Formula & Case & Theory & Remark & Result \\
\hline
AlSb (F-43m) with 6.25% of the Sb atoms replaced by Ge (1.1×10²¹ cm⁻³) & periodically repeated neutral impurity, at the pure host's r2SCAN+rVV10 lattice constants, SOC not included & r2SCAN meta-GGA & the same calculation in HSE06 missed its lab check & calculated carrier-induced bandgap shift at matched hole density (undoped host, uniform neutralising background) 0.034 eV; optical mass m$_{opt}$ with the acceptors replaced by host atoms and jellium at the same hole count 0.446 m0; unscreened plasma energy E$_p$ of the host crystal with the same hole density compensated by jellium instead of dopant ions 1.82 eV \\
ZnSe (F-43m) with N on 3.12% of the Se sites (6.9×10²⁰ cm⁻³) & periodic array of neutral dopants, at the undoped r2SCAN lattice, no spin-orbit coupling & TASK on r2SCAN geometries & the same calculation in HSE06 missed its lab check & calculated carrier-induced bandgap shift at matched hole density (undoped host, uniform neutralising background) 0.019 eV; optical gap widening in a charged cell of the undoped host with as many holes and a uniform negative background 0.291 eV; optical mass m$_{opt}$ with the acceptors replaced by host atoms and jellium at the same hole count 0.697 m0; unscreened plasma energy E$_p$ of the host crystal with the same hole density compensated by jellium instead of dopant ions 1.17 eV \\
F-43m GaSb host with selenium incorporated at 3.12% of the antimony lattice positions (5.5×10²⁰ cm⁻³) & periodically repeated neutral impurity, at the pure host's r2SCAN+rVV10 lattice constants, SOC not included & LAK on r2SCAN geometries & the same calculation in HSE06 missed its lab check & calculated band gap change of the undoped host at the same electron concentration in a jellium background -0.005 eV \\
diamond (Fd-3m) with B on 0.781% of the C sites (1.4×10²¹ cm⁻³) & periodic array of neutral dopants, at the undoped r2SCAN lattice, no spin-orbit coupling & TASK on r2SCAN geometries & the same calculation in HSE06 missed its lab check & calculated carrier-induced bandgap shift at matched hole density (undoped host, uniform neutralising background) 0.013 eV; optical mass m$_{opt}$ with the acceptors replaced by host atoms and jellium at the same hole count 0.443 m0; unscreened plasma energy E$_p$ of the host crystal with the same hole density compensated by jellium instead of dopant ions 2.08 eV \\
MgZnO2 (Pmc21) with Ce on 12.5% of the Mg sites (2.6×10²¹ cm⁻³) & ordered alloy, periodic array of neutral dopants, at the undoped r2SCAN lattice, no spin-orbit coupling & HSE06 on r2SCAN geometries & this method missed its lab check & calculated band gap change of the undoped host at the same electron concentration in a jellium background -0.304 eV; absorption-edge blueshift for the pristine host with as many added electrons and a uniform compensating background 1.417 eV; m*$_e$,opt of the undoped host at matched carrier density with jellium compensation 0.547 m0; bare plasma energy of the jellium-doped host at the same electron density 2.58 eV \\
2H-MoTe2 (P63/mmc) with As on 1.56% of the Te sites (4.1×10²⁰ cm⁻³) & bulk layered crystal, periodic array of neutral dopants, at the undoped r2SCAN+rVV10 lattice, no spin-orbit coupling & TASK on r2SCAN+rVV10 geometries & the same calculation in HSE06 missed its lab check & calculated carrier-induced bandgap shift at matched hole density (undoped host, uniform neutralising background) 0.002 eV \\
F-43m GaSb host with germanium incorporated at 3.12% of the gallium lattice positions (5.5×10²⁰ cm⁻³) & periodically repeated neutral impurity, at the pure host's r2SCAN+rVV10 lattice constants, SOC not included & LAK on r2SCAN geometries & the same calculation in HSE06 missed its lab check & calculated band gap change of the undoped host at the same electron concentration in a jellium background -0.005 eV \\